Computed values

compound	space group	case	functional	remark	result
an adatom of Sb on free-standing monolayer 2H-WS2	-	-	dielectric-dependent range-separated hybrid r2SCAN	such values missed their lab check	(+/0) level relative to the valence band maximum 0.88 eV; (+/0) level's depth below the conduction band minimum 2.05 eV; (+1/0) transition level referenced to vacuum -5.55 eV
rhombohedral GaInO4Zn	R3m	platinum replacing indium	r2SCAN with HSE06 band edges + a polaron self-interaction correction	spin-orbit coupling matters here, and is left out; less sure for a partly filled d or f shell; the host's gap may be too narrow	(+/0) level relative to the valence band maximum 2.65 eV; (+/0) level's depth below the conduction band minimum 0.37 eV
c-Si	-	substitutional zinc impurity neighboring interstitial copper, most stable configuration of each charge state	r2SCAN	the spin is unsure; one charge would lose its carrier to a band	(+/0) level relative to the valence band maximum -0.07 eV; pressure coefficient of the (+1/0) charge transition level with respect to the valence band edge -4 meV/GPa; pressure derivative of the (+1/0) level depth below the conduction-band minimum -13 meV/GPa
4H-CSi	-	strontium replacing silicon, Wyckoff 2a site, 4-fold coordinated by C, mean neighbour distance 1.88 Å	r2SCAN with HSE06 band edges	the host's gap may be too narrow	(-/2-) level relative to the valence band maximum 1.95 eV; (-/2-) level's depth below the conduction band minimum 1.19 eV
orthorhombic HfO4Zr	Cmmm	boron replacing oxygen, occupying the 4j lattice site, whose first shell has 2 hafnium and 1 zirconium atoms at 2.10 Å on average	HSE06	the host's gap may be too narrow	(3+/3-) level relative to the valence band maximum 4.18 eV; (3+/3-) level's depth below the conduction band minimum 1.14 eV
monoclinic HfO2	-	fluorine replacing oxygen neighboring interstitial hydrogen, 3-fold Hf-coordinated O site, mean distance 2.08 Å, total magnetic moment 1 μB for q = +1 and 0 μB for q = 0, metastable configuration for q = +1	HSE06	one charge is never the lowest (negative U)	(+/0) level relative to the valence band maximum 2.18 eV; (+/0) level's depth below the conduction band minimum 3.54 eV
orthorhombic N2OSi2	Cmc2_1	interstitial arsenic	HSE06	a lower state may be missing; the host's gap may be too narrow; this method missed its lab check	(3+/2+) level relative to the valence band maximum 0.40 eV; (3+/2+) level's depth below the conduction band minimum 6.20 eV; (2+/+) level relative to the valence band maximum 1.66 eV; (2+/+) level's depth below the conduction band minimum 4.93 eV; (+/0) level relative to the valence band maximum 3.34 eV; (+/0) level's depth below the conduction band minimum 3.26 eV
substitutional Ga on the Se site in freestanding GaSe monolayer	-	-	HSE06	the defect holds the carrier little better than the perfect sheet does; such values missed their lab check	(2+/+) level relative to the valence band maximum -0.31 eV; (2+/+) level's depth below the conduction band minimum 3.15 eV; (+2/+1) transition level referenced to vacuum -6.62 eV
hexagonal GaN	-	interstitial tungsten, M_tot = 2 μ_B at q = +2, M_tot = 1 μ_B at q = +1, metastable state at q = +2	DD-r2SCAN	-	(2+/+) level relative to the valence band maximum 2.47 eV; (2+/+) level's depth below the conduction band minimum 1.22 eV
beta-N4Si3	P6_3/m	arsenic replacing nitrogen, at the 6h position with 3 Si nearest neighbours, average bond length 1.74 Å	HSE06	the host's gap may be too narrow	(2+/0) level relative to the valence band maximum 0.95 eV; (2+/0) level's depth below the conduction band minimum 4.82 eV; (0/2-) level relative to the valence band maximum 4.92 eV; (0/2-) level's depth below the conduction band minimum 0.85 eV
alpha-quartz O2Si	P3_221	palladium replacing silicon, most stable configuration of each charge state	r2SCAN	the spin is unsure; not checked against measurements	(+/0) level relative to the valence band maximum 0.42 eV; pressure coefficient of the (+1/0) charge transition level with respect to the valence band edge 35 meV/GPa; pressure derivative of the (+1/0) level depth below the conduction-band minimum 58 meV/GPa
additional magnesium atom in the amorphous AlN matrix	-	cell average, taking the minimum-energy configuration from each cell	HSE06 on r2SCAN geometries	not checked against measurements; a learned potential made the glass; a charge between them is left out, as it didn't stay on the guest	(2+/0) level relative to the valence band maximum 2.33 eV
3R-MoS2	-	interstitial magnesium	DD-RSH-CAM	a lower state may be missing; a less sure level; may be too deep; a charge may not be stable; this method missed its lab check	(2+/+) level relative to the valence band maximum 0.97 eV; (2+/+) level's depth below the conduction band minimum 0.41 eV; (+/0) level relative to the valence band maximum 1.16 eV; (+/0) level's depth below the conduction band minimum 0.22 eV
2H-Se2W	-	potassium replacing tungsten	G0W0@r2SCAN + r2SCAN+rVV10 relaxation energies	not converged with the cell's size; a doubtful quasiparticle; not checked against measurements	(0/-) level relative to the valence band maximum 0.53 eV
zincblende GaP	F-43m	ruthenium replacing gallium	G0W0@r2SCAN + r2SCAN relaxation energies	less sure for a partly filled d or f shell; not converged with the cell's size; not checked against measurements	(+/0) level relative to the valence band maximum 0.91 eV; (0/-) level relative to the valence band maximum 1.59 eV
wurtzite BeO	P6_3mc	gallium replacing beryllium	r2SCAN with HSE06 band edges	the host's gap may be too narrow; this method missed its lab check	(+/-) level relative to the valence band maximum 7.08 eV; (+/-) level's depth below the conduction band minimum 2.49 eV
cubic diamond (C)	-	substitutional osmium impurity, total spin moment of 1 μB in the +1 charge state and 0 μB in the 0 charge state	r2SCAN	one charge would lose its carrier to a band; this method missed its lab check	(+/0) level relative to the valence band maximum -0.02 eV; (+/0) level's depth below the conduction band minimum 4.38 eV
zincblende GeSi	F-43m	rhodium replacing silicon, ordered alloy, total magnetic moment 1 μB for q = 0 and 0 μB for q = -1	HSE06	the same atoms are lower as another defect	(0/-) level relative to the valence band maximum 0.76 eV; (0/-) level's depth below the conduction band minimum 0.33 eV
substitutional N on the O site in amorphous In-Zn-O (In:Zn = 1:3)	-	O site, originally CN = 4 with r(Zn–O) = 1.92, 2.15 Å and r(In–O) = 2.17, 2.43 Å	r2SCAN	a learned potential made the glass; not checked against measurements, and a related check on crystals missed; one site in one model; includes a lasting rearrangement of the glass	(+/-) level relative to the valence band maximum 0.37 eV
Ge on Se's site in free-standing monolayer InSe	-	-	HSE06	such values missed their lab check	(0/-) level relative to the valence band maximum 1.75 eV; (0/-) level's depth below the conduction band minimum 0.52 eV; (0/-1) transition level referenced to vacuum -4.69 eV; (-/2-) level relative to the valence band maximum 2.53 eV; (-/2-) level's depth below the conduction band minimum -0.26 eV; (-1/-2) transition level referenced to vacuum -3.90 eV
monoclinic As2Se3	C2/m	magnesium replacing arsenic, Wyckoff position 4i, 6-fold coordinated by Se, average bond length 2.68 Å	r2SCAN+rVV10 with HSE06 band edges + a hydrogenic model with r2SCAN's band mass	this method missed its lab check	(0/-) level relative to the valence band maximum 0.00 eV; (0/-) level's depth below the conduction band minimum 1.06 eV
wurtzite AlN	P63mc	vacancy of N, net spin 1 μB at charge 0 and 0 μB at charge -1	DD-r2SCAN	the spin is unsure	(0/-) level relative to the valence band maximum 5.46 eV; (0/-) level's depth below the conduction band minimum 1.19 eV
C on Sb's site in free-standing monolayer antimonene (buckled honeycomb)	-	-	r2SCAN+rVV10 + SOC	such values missed their lab check	(+/0) level relative to the valence band maximum -0.57 eV; (+/0) level's depth below the conduction band minimum 1.80 eV; (+1/0) transition level referenced to vacuum -5.37 eV; (0/-) level relative to the valence band maximum 1.05 eV; (0/-) level's depth below the conduction band minimum 0.19 eV; (0/-1) transition level referenced to vacuum -3.76 eV
rutile F2Mg	P4_2/mnm	lithium replacing magnesium	DD-RSH-CAM	a lower state may be missing; the host's gap may be too wide; this method missed its lab check	(+/0) level relative to the valence band maximum 3.32 eV; (+/0) level's depth below the conduction band minimum 10.89 eV; (0/-) level relative to the valence band maximum 4.48 eV; (0/-) level's depth below the conduction band minimum 9.72 eV